At the ωB97X-D3(BJ) level, gaseous LaFCl2⁻ (doublet, anion of: dichlorofluorolanthanum) shows a La-F distance of 2.177 Å, a La-Cl distance (center to ligand) of 2.683 Å, a Cl-La-Cl angle of 115 degrees, a smallest Cl-La-F angle of 111 degrees and a largest Cl-La-F angle of 112 degrees.